Computed values

Calculations on gaseous AlC4H13N2 in the saturated vapor over solid Al2(C2H7N2)2(Me)4 (C2H7N2 has SMILES CN(C)[NH-]) (molecular crystal, space group P-1, 1 formula unit per primitive cell, hypothetical packing copied from the Ga analogue) with PBE0-D4//rev-vdW-DF2 (remark: the same calculation in rev-vdW-DF2 missed its lab check on differences between like compounds; melting and decomposition are ignored; this method overstates metal-organics' vapor pressures, on average over tenfold; a very soft mode may overstate the entropy and pressure) yield a mole fraction at the temperature giving a vapor pressure of 1 Torr of 4.9e-13.
With r²SCAN+rVV10//rev-vdW-DF2, we obtain for gaseous BiBr3 in the saturated vapor over solid BiBr3 (layer structure, SG C2/m, 2 f.u./primitive cell) (remark: the same calculation in rev-vdW-DF2 missed its lab check on differences between like compounds; melting and decomposition are ignored) a mole fraction at the temperature giving a vapor pressure of 1 Torr of 1.
With r²SCAN+rVV10//rev-vdW-DF2, we obtain for gaseous Os2(C5H4Me)2(CO)4 in the saturated vapor over solid Os2(C5H4Me)2(CO)4 (hypothetical molecular crystal built by substitution into the Ru analogue's structure, P21/c, 2 f.u. per primitive cell) (remark: the same calculation in rev-vdW-DF2 missed its lab check on differences between like compounds; melting and decomposition are ignored) a mole fraction at the temperature giving a vapor pressure of 1 Torr of 1.
With rev-vdW-DF2, we obtain for gaseous HfC14H28O5 in the saturated vapor over solid Hf2(acac)2(OiPr)6 (hypothetical molecular crystal isostructural with the Zr analogue, space group P1̄, 1 f.u. per primitive cell) (remark: this method missed its lab check on differences between like compounds; melting and decomposition are ignored; this method overstates metal-organics' vapor pressures, on average over tenfold; this functional's sublimation energies depend on the pseudopotentials) a mole fraction at the temperature giving a vapor pressure of 1 Torr of 0.00068.
Calculations on gaseous MoC4F6O4 in the saturated vapor over solid Mo2(O2CCF3)4 (molecular crystal, space group P-1, 1 formula unit per primitive cell) with r²SCAN-D4//rev-vdW-DF2 (remark: the same calculation in rev-vdW-DF2 missed its lab check on differences between like compounds; melting and decomposition are ignored; this method overstates metal-organics' vapor pressures, on average over tenfold; a very soft mode may overstate the entropy and pressure) yield a mole fraction at the temperature giving a vapor pressure of 1 Torr of 9.5e-27.
With PBE0-D4//rev-vdW-DF2, we obtain for gaseous HfC10H27N3Si in the saturated vapor over solid Hf2(C6H15NSi)2(NMe2)4 (C6H15NSi has SMILES CC[Si]([N-2])(CC)CC) (hypothetical molecular crystal built by substitution into the Ti analogue's structure, P21/c, 2 f.u. per primitive cell) (remark: the same calculation in rev-vdW-DF2 missed its lab check on differences between like compounds; melting and decomposition are ignored; this method overstates metal-organics' vapor pressures, on average over tenfold) a mole fraction at the temperature giving a vapor pressure of 1 Torr of 3.4e-34.